DFT results

When iron incorporated on the molybdenum sublattice in 2H-MoS2 (1 in 8) is calculated with LDA, the net spin moment of the cell is 2 μB and the largest spin moment on one atom is 1.799 μB.
We ran GGA-PBEsol on Sn substituting for Sc in calcite-type ScBO3 (R-3c) (12.5% Sn) and found that its net spin moment of the cell is 0.925 μB and its largest spin moment on one atom is 0.353 μB.
When germanium incorporated on the arsenic sublattice in zincblende InAs (1 in 16) is calculated with B3LYP (remark: doubtful), the net spin moment of the cell is 3 μB.
When a neutral iodine vacancy in NaCl-type NaI (32-atom cell) is calculated with PBE+D3(BJ), the net spin moment of the cell is 1 μB and the largest spin moment on one atom is 0.022 μB.